Compound	Space group	Method	Bulk modulus [GPa]
In$_{6}$AsP$_{3}$Sb$_{2}$	P1	PET-MAD-S 1.6+D3(BJ) (machine-learned potential)	57
Ba2SrSi6	R-3	r2SCAN meta-GGA	56
Li2LuBiTe4	P2/m	PET-OMAD-S (machine-learned potential)	29
half-Heusler TaIrSn	-	DFT-LDA	208
Ca$_{2}$Y$_{4}$SO$_{7}$	R3m	SevenNet-0 (machine-learned potential)	100
LaYSc$_{2}$Au$_{4}$Al$_{4}$	C2/m	PET-OMAD-S (machine-learned potential)	92
ZrRhPdCu	Pmmm	HSE06 hybrid DFT	181
LaCdZnAl$_{2}$	I$\bar{4}$m2	PET-MAD-S 1.6 (machine-learned potential)	77
Rb$_{2}$AuInBr$_{4}$	P2/m	DFT (PBEsol)	10
Ca$_{4}$IrRhAg$_{2}$N$_{2}$	I4/mmm	HSE06 hybrid DFT	79
NaCa$_{2}$InBr$_{6}$	R3	DFT (PBEsol)	22
V$_{2}$NbC$_{2}$	C2/c	PET-OMat-S (machine-learned potential)	221
YLuO$_{4}$	C2/m	MACE-MPA-0 (machine-learned potential)	159
Ba$_{2}$GeTe$_{5}$	Cm	DFT (PBEsol)	24
YSc$_{4}$AlN$_{6}$	Pmmm	DFT (PBEsol)	206
ordered Na$_{0.5}$Rb$_{0.5}$BiS$_{2}$	C2	PET-OMAD-S (machine-learned potential)	20